* Ti3Te2Se [R32]: optB88-vdW E_form -0.78 eV per atom